1. orthorhombic NaAuO2 (sodium gold oxide) (Cmcm, No. 63), under uniaxial strain of +2% in the [010] direction: DFT (PBEsol) lattice constant a 3.562 Å, b-axis length 11.45 Å, cell length c 5.866 Å, ρ 6.996 g/cm3, average nearest-neighbour interatomic distance 2.107 Å, smallest first-neighbour distance of gold 2.004 Å
2. trigonal HfNbS4 (hafnium niobium sulfide) (P-3m1, No. 164), in the HfNbSe4 lattice: rVV10 density of states N(E) averaged over approximately EF ± 0.4 eV 0.419 states/eV per atom
3. wurtzite AlN (P63mc, No. 186), shear strain of +4.5% between the [1-100] and [11-20] directions: r2SCAN meta-GGA CBM effective mass 0.31 m_e
4. ScVTa2O8 (P2), +3% biaxial strain in the (001) plane, other dimensions held: HSE06 hybrid DFT largest single-site spin moment (m_max) 1.870 μ_B
5. tetragonal In4SbSe3 (I4/mmm, No. 139), -0.5% (001) biaxial strain: r2SCAN meta-GGA volume per atom 25.7 Å³ per atom
6. trigonal CdGeSe (P3m1, No. 156): HSE06 hybrid DFT (remark: doubtful: it includes the strain energy of another functional's geometry) formation energy from the elements 0.00 eV per atom
7. tetragonal Sr2NiSeO6 (I4/m, No. 87), in the Sr2NiTeO6 lattice: r2SCAN+rVV10 largest single-site spin moment (m_max) 1.685 μ_B
8. trigonal CaMnF6 (calcium manganese fluoride) (P312, No. 149): revPBE0 volume per atom 14.4 Å³ per atom
9. GaAlP2 (P3m1), +2% biaxial strain in the (0001) plane, other dimensions held: DFT (PBEsol) softest optical mode frequency at q = 0 (negative if unstable) 89.43 cm-1
10. trigonal W2CrSe4Te2 (P3m1, No. 156): r2SCAN+rVV10 theoretical lowest direct band-gap energy E_dir 0.711 eV
11. trigonal intermetallic Ag4In3Sn3 (P3m1, No. 156): MS2 (remark: doubtful: it includes the strain energy of another functional's geometry) formation energy from the elements -0.02 eV per atom
12. Ba3RhC3N3 (P63/m), +1.6% uniaxial strain along [11-20]: HSE06 hybrid DFT theoretical lowest direct band-gap energy E_dir 1.540 eV
13. triclinic C10H4Cl2N2S (P-1, No. 2), at 1.5 gigapascals: GW (G0W0 from r2SCAN) theoretical lowest direct band-gap energy E_dir 3.154 eV
14. cubic intermetallic TaCoNiAl (F-43m, No. 216): EAM (force field) Hill shear modulus 22.52 GPa, Young's modulus E in the Hill approximation 63.93 GPa, elastic constant C11 135.7 GPa, elastic constant C12 130.0 GPa, elastic constant C44 62.10 GPa, Poisson's ratio νH in the Hill approximation 0.419
15. Sn4Se3Te, two-dimensional crystal, under an in-plane biaxial strain of +2.25%: r2SCAN meta-GGA CBM effective mass 0.20 m_e
16. Nb4W5 (I4/mmm), +1.2% uniaxial strain along [110]: vdW-DF-C09 density of states N(E) averaged over approximately EF ± 0.2 eV 0.574 states/eV per atom
17. Cu3Au-type Mn3Ge: PET-OMat-S (machine-learned potential) volume per atom 12.2 Å³ per atom
18. cubic Sr2TiPtO6 (strontium titanium platinum oxide) (Fm-3m, No. 225): DFT (PBEsol) formation energy from the elements -2.41 eV per atom
19. tetragonal Ba2Ag4InGe3 (barium silver indium germanide) (P-4m2, No. 115): MS-B86bl theoretical E_gap 0.00 eV
20. tetragonal intermetallic MnFe3Ga4 (P4/mmm, No. 123): DFT-LDA softest optical mode frequency at q = 0 (negative if unstable) 103.0 cm-1
21. cubic K4Ta3NbO12 (potassium tantalum niobium oxide) (Im-3m, No. 229), +2% (111) biaxial strain: HSE06 hybrid DFT volume per atom 13.0 Å³ per atom
22. hexagonal Hf3C2Sb (P63/mmc, No. 194): r2SCAN meta-GGA volume per atom 15.6 Å³ per atom
23. orthorhombic Hf4CO (Imma, No. 74): MS-B86bl density of states N(E) averaged over approximately EF ± 0.4 eV 0.582 states/eV per atom
24. Zr2S (P63/mmc), at 2.5 GPa: r2SCAN meta-GGA relative volume change -1.925 %